compound & symmetry & method & calculated E_gap [eV] \\
\hline
NbTaGe & I4mm, No. 107 & HSE06 & 0.00 \\